We ran r2SCAN meta-GGA on HfPd9In2 (space group P4/mmm) (remark: metallic, and in good metals electrons carry most of the heat) and found that its bulk over shear modulus is 2.94, its longitudinal sound speed is 4.54 km/s, its transverse sound speed is 2.20 km/s, its mean sound speed is 2.47 km/s, its Debye temperature is 292 K and its minimum lattice thermal conductivity is 0.78 W/(m K).
We ran r2SCAN meta-GGA on V3Cr3B4 (space group Amm2, orthorhombic) and found that its elastic constant (C44) is 239 GPa, its elastic constant (C55) is 225 GPa and its elastic constant (C66) is 223 GPa.
We ran r²SCAN+U on ZnMn2O4 (space group I41/a, tetragonal) and found that its electron mass (in the ab plane) is 1.3 m_e and its electron mass (along c) is 1.8 m_e.
We ran r2SCAN meta-GGA on LaMnPdSi2 (space group I-4m2, tetragonal) and found that its nearest neighbours (Si–Si) is 2.44 Å, its nearest neighbours (Mn–Si) is 2.52 Å, its nearest neighbours (Pd–Si) is 2.52 Å and its nearest neighbours (La–Si) is 3.23 Å.
When Li2TbSbS4 (space group P2/m, monoclinic) is calculated with r²SCAN shifted to the HSE06 gap (remark: 4f levels left out), the calculated onset above band gap is 0.51 eV, the onset of direct absorption at 10 per μm is 3.15 eV, the direct absorption at 589 nm is 0.00 per μm and the efficiency of an ideal solar cell 0.5 μm thick by direct absorption is 9.4 %.
When Tl2Au2ThTe4 (space group C2/m, monoclinic) is calculated with r²SCAN+rVV10, the electron density of states mass is 1.2 m_e, the effective density of conduction states at 300 K is 3.1e+19 per cm³, the distance to the next conduction band is 0.46 eV, the hole mass is 1.3 m_e, the hole density of states mass is 1.6 m_e and the effective density of valence states at 300 K is 4.9e+19 per cm³.
When YPd2B (space group P6222, hexagonal) is calculated with r2SCAN meta-GGA, the mean Bader basin volume (Y) is 14.7 Å³, the mean Bader basin volume (Pd) is 20.5 Å³ and the mean Bader basin volume (B) is 8.9 Å³.
We ran r²SCAN+rVV10 on C14H14BrNO3 (space group P-1) and found that its hole mass (at 2° from [110]) is 5.3 m_e.
We ran r2SCAN meta-GGA on Mg7Ni2Cu2 (space group C2/m) and found that its interband ε2 (3 eV) is 8.1 and its interband ε2 (5 eV) is 2.9.
We ran r2SCAN meta-GGA on La3Ga5ZrO14 (space group P321, trigonal) and found that its electron mass (in the ab plane) is 0.54 m_e and its electron mass (along c) is 0.40 m_e.
We ran r²SCAN+U shifted to the HSE06 gap on Ba3GdFe2O9 (space group P3m1, trigonal) and found that its calculated onset above band gap is 0.03 eV, its onset of direct absorption at 10 per μm is 0.94 eV, its direct absorption at 589 nm is 9.0 per μm and its efficiency of an ideal solar cell 0.5 μm thick by direct absorption is 26.3 %.
When BaRhSn (space group P21/c, monoclinic) is calculated with r2SCAN meta-GGA, the unscreened plasma energy of free electrons is 1.98 eV, the least unscreened plasma energy over polarisations is 1.56 eV, the lowest plasmon is 10.70 eV, the sunlight absorbed by an opaque piece is 51 %, the daylight through a 10 nm film is 37 % and the width of hyperbolic range is 0.00 eV.